Q: What does r2SCAN+rVV10 give for GaZn7CdLiSe8S2 in P2/m?
A: The density ρ is 4.95 g/cm^3, the ΔE vs. competing phases is 38 meV atom⁻¹ and the E_coh per atom is 3.13 eV atom⁻¹.

Q: What does r2SCAN+rVV10 give for BaS2 in C2/c?
A: The density ρ is 3.82 g/cm^3 and the E_coh per atom is 4.48 eV atom⁻¹.
In experiments on it, the density is 3.84 g/cm³ (YbS2 type, single crystal, X-ray density, X-ray diffraction).

Q: What does r2SCAN+rVV10 give for Sn2O2I in I4/mmm?
A: The density ρ is 6.74 g/cm^3, the ΔE vs. competing phases is 158 meV atom⁻¹, the E_coh per atom is 3.99 eV atom⁻¹ and the DOS(E_F) is 0.35 per eV per atom.

Task: estimate the r2SCAN+rVV10 result for famatinite Ga3InAs4.
Answer: density ρ 5.44 g/cm^3, ΔE vs. competing phases 12 meV atom⁻¹ and E_coh per atom 3.41 eV atom⁻¹

Q: What does r2SCAN+rVV10 give for cubic calcium metagermanate perovskite?
A: The density ρ is 5.17 g/cm^3, the ΔE vs. competing phases is 94 meV atom⁻¹ and the E_coh per atom is 5.47 eV atom⁻¹.
In experiments on CaGeO3 (perovskite, Pnma), the density is 5.17 g/cm³.

Q: What does r2SCAN+rVV10 give for Sr4SiP4 in P-43n?
A: The density ρ is 3.49 g/cm^3, the ΔE vs. competing phases is -59 meV atom⁻¹ and the E_coh per atom is 4.21 eV atom⁻¹.

Task: estimate the r2SCAN+rVV10 result for CsZn4Ga5Te3Se9 in P1.
Answer: density ρ 5.26 g/cm^3, ΔE vs. competing phases -5 meV atom⁻¹ and E_coh per atom 3.26 eV atom⁻¹

Q: What does r2SCAN give for ZnB3N3Te in P-3?
A: The density ρ is 3.71 g/cm^3 and the E_coh per atom is 5.73 eV atom⁻¹.

Task: estimate the r2SCAN result for Zr2NiTe4 in P-1.
Answer: density ρ 6.01 g/cm^3, ΔE vs. competing phases 4 meV atom⁻¹, E_coh per atom 4.50 eV atom⁻¹ and DOS(E_F) 0.09 per eV per atom

Q: What does r2SCAN give for RuMg2La in Cmcm?
A: The density ρ is 5.17 g/cm^3, the ΔE vs. competing phases is 29 meV atom⁻¹, the E_coh per atom is 3.60 eV atom⁻¹ and the DOS(E_F) is 0.76 per eV per atom.

Q: What does r2SCAN+rVV10 give for AlSiAs4Te3 in P-3?
A: The density ρ is 4.71 g/cm^3, the ΔE vs. competing phases is 28 meV atom⁻¹ and the E_coh per atom is 3.30 eV atom⁻¹.

Q: What does r2SCAN+rVV10 give for Ti2Te3S in Pm?
A: The density ρ is 5.48 g/cm^3, the ΔE vs. competing phases is 18 meV atom⁻¹, the E_coh per atom is 4.40 eV atom⁻¹ and the DOS(E_F) is 0.31 per eV per atom.